KTe<sub>2</sub> [Pmma] by r2SCAN+rVV10 -> ΔE<sub>f</sub> -0.69 eV atom⁻¹
KAgMo<sub>6</sub>S<sub>6</sub> [P-6] by r2SCAN -> ΔE<sub>f</sub> -0.72 eV atom⁻¹